Computed values

Within MS0, neutral antisite Se on the Ga sublattice ($\mathrm{Se_{Ga}}$) in GaYSe$_{2}$ (R$\bar{3}$m) (28-atom cell) is found to have a computed maximum gap around the Fermi energy of 0.774 eV and a computed highest occupied to lowest unoccupied eigenvalue gap of 0.000 eV.

Y2ScGaN4 (C2/m) was studied in r2SCAN, where its computed maximum gap around the Fermi energy equals 0.983 eV and its computed highest occupied to lowest unoccupied eigenvalue gap equals 0.983 eV.